With r2SCAN, we obtain for an isolated sheet of orthorhombic BN in #42 (3L) a hole mass (harmonic mean over directions) of 0.710 m_e.